Computed values

crystal	case	theory	remark	result
pristine W(110)	reaction [C4H11O3P]* + Mo(CO)6 → [C4H11O3P]Mo(CO)5* + CO at a full inhibitor layer of butylphosphonic acid (bound by BuPO3H2 → PC4H10O3* + ½ H2; 5.4 per nm²), 1.48 nm² cell, gas at 10 Pa	transition-state theory on rev-vdW-DF2//r2SCAN+rVV10	not checked against measurements; from a constrained structure, not a true saddle; with estimated vibrations	Arrhenius activation energy of the reaction from the adsorbed state (250 °C) 5.51 eV; log10 of the rate constant of the reaction from the adsorbed state in s⁻¹ (250 °C) -43.1; log10 of the reaction probability per collision (250 °C) -56.5
dried a-SiO2 with strained, exposed Si sites and 1.4 free OH/nm²	reaction MoO2Cl2 → MoO2Cl2* (in which the surface's O-Si bond parts) at a full inhibitor layer of aniline (bound by aniline → C6H6N* + H*; 1.4 per nm²), less one molecule per cell,, 1.45 nm² cell, gas at 10 Pa	transition-state theory on HSE06-D3(BJ)//r2SCAN+rVV10	not checked against measurements; an unconfirmed saddle; its electronic state is in doubt; one patch of a glass that a learned potential made; the slab has a lower form; with estimated vibrations	Arrhenius activation energy of the reaction from the adsorbed state (400 °C) 0.19 eV; log10 of the rate constant of the reaction from the adsorbed state in s⁻¹ (400 °C) 11.8; log10 of the forward rate per site in s⁻¹, ignoring the reverse reaction (400 °C) 3.1
wurtzite CoO(0001) with 5.7 bridging OH per nm² (a model of cobalt's native oxide)	reaction HfCl4 → HfCl3* + Cl* at a full inhibitor layer of aniline (bound by aniline + OH* → C6H6N* + H2O; 3.6 per nm²), 1.40 nm² cell, gas at 10 Pa	transition-state theory on rev-vdW-DF2//r2SCAN+rVV10	not checked against measurements; from a constrained structure, not a true saddle; its electronic state is in doubt; the constraint may raise the top; this method nearly closes the oxide's gap; with estimated vibrations	Arrhenius activation energy of the reaction from the adsorbed state (250 °C) 0.54 eV; log10 of the rate constant of the reaction from the adsorbed state in s⁻¹ (250 °C) 7.9; log10 of the reaction probability per collision (250 °C) 0.0
pristine Mo(110)	reaction CF3COOH → C2OF3* + O* + H* (in which further bonds part too), 1.12 nm² cell, gas at 10 Pa	transition-state theory on optB88-vdW//r2SCAN+rVV10	r2SCAN+rVV10 missed its lab check on sticking probabilities	Arrhenius activation energy of the reaction from the adsorbed state (250 °C) 0.51 eV; log10 of the rate constant of the reaction from the adsorbed state in s⁻¹ (250 °C) 8.3; log10 of the reaction probability per collision (250 °C) 0.0